Compound  Space group  Case  Method  Remark  ΔE_f [eV atom⁻¹]  measured
Ca2Pd6Sb3  P-62m, no. 189  -  r2SCAN+rVV10+SOC  doubtful: it includes the strain energy of another functional's geometry  -0.66  -
BaPbHfNbO6  F-43m  -  DFT-LDA  doubtful: it includes the strain energy of another functional's geometry  -3.00  -
SrPtAgGa2  P4/nmm  -  r2SCAN-L  doubtful: it includes the strain energy of another functional's geometry  -0.62  -
Ni3Sb  Pm-3m, no. 221  -  DFT (r2SCAN)  -  -0.11  Ni3Sb (δ, Pmmn): formation enthalpy = -75.3 kJ/mol
In4Al3GaN2As6  Cm, no. 8  -  PET-OMat-S (machine-learned potential)  -  -0.28  -
MnFe8  I4/mmm  -  PET-OMat-S (machine-learned potential)  -  0.02  -
AgCu3  Imma, no. 74  -  mBEEF  doubtful: it includes the strain energy of another functional's geometry  0.07  -
YZnSn2  P4/nmm, no. 129  -  rVV10  doubtful: it includes the strain energy of another functional's geometry  -0.41  -
InFeTa2O8  Cm  -  DFT (r2SCAN)  -  -2.53  -
SnInS2Br  P21/m  sheet, 1 layer  MS0  doubtful: it includes the strain energy of another functional's geometry  -0.58  -
Ce3YAg8In4  Pm-3m  -  PET-OMat-S (machine-learned potential)  -  -0.31  -
ZrTi2Pd3GeSi2  Cm, no. 8  -  WC  doubtful: it includes the strain energy of another functional's geometry  -0.72  -
Zr8C4N  R-3m  -  DFT (PBEsol)  -  -0.97  -
YInGa4N6  Cm  -  PET-OMat-S (machine-learned potential)  -  -0.58  -
Ti2TaSi2  P4/mbm, no. 127  -  DFT (PBEsol)  -  -0.81  -
Sr2UCuAgS5  Cm  -  optPBE-vdW  doubtful: it includes the strain energy of another functional's geometry  -1.49  -